monoclinic HfO2 (P21/c), Sr on Hf's site next to Ti on Hf's site, charge -1, spin 1/2, about C1 symmetry, nucleus: Sr with 7 O at 2.27 to 2.55 Å, part of the defect, 4.45 Å from the atom with the most spin | r²SCAN on HSE06 geometries (remark: this charge is never the stable one; the isotropic part lacks core polarization) | isotropic HFC of ⁸⁷Sr: -11.4 MHz | dipolar hyperfine coupling constant T of ⁸⁷Sr (A∥ = a_iso + 2T): -2.33 MHz
HfZrO₄ (Pc), strontium substitutional on hafnium paired with a carbon substitutional on oxygen (Sr_Hf–C_O), polar orthorhombic phase, Hf and Zr in alternate (001) planes, charge -1, spin 1/2, on the O site with 2 Hf and 1 Zr at a mean 2.11 Å, about C1 symmetry, nucleus: Sr with 7 O at 2.36 to 3.06 Å and 1 C at 2.61 Å, part of the defect, 2.61 Å from the atom with the most spin | DD-PBE0 on HSE06 geometries (remark: the isotropic part lacks core polarization) | isotropic HFC of ⁸⁷Sr: 3.52 MHz | dipolar hyperfine coupling constant T of ⁸⁷Sr (A∥ = a_iso + 2T): -0.71 MHz